First-principles data

RPBE on rescaled r2SCAN geometries predicts that the point defect P_i in Mo (Im-3m) (PH3 and H2 partial pressures of 1 bar each, compound formation neglected) (remark: not checked against measurements) has a log₁₀ solubility of P (P/host atomic ratio) at 100 °C of -49.9, a log₁₀ solubility of P (P/host atomic ratio) at 400 °C of -27.3 and a log₁₀ solubility of P (P/host atomic ratio) at 800 °C of -16.7. PBEsol on rescaled r2SCAN geometries gives P trapped at a vacancy in Ir (Fm-3m) (vacancies in equilibrium, under 1 bar each of PH3 and H2, if no compound forms) (remark: not checked against measurements; beyond the dilute limit, so only a formal value) a log₁₀ solubility of P (P/host atomic ratio) at 800 °C of -1.6. RPBE on rescaled r2SCAN geometries gives interstitial P in TiAl (P4/mmm) (under 1 bar each of PH3 and H2, if no compound forms) (remark: not checked against measurements; run without spin, though r2SCAN would give the crystal moments) a log₁₀ solubility of P (P/host atomic ratio) at 100 °C of -12.4, a log₁₀ solubility of P (P/host atomic ratio) at 400 °C of -6.8 and a log₁₀ solubility of P (P/host atomic ratio) at 800 °C of -4.1.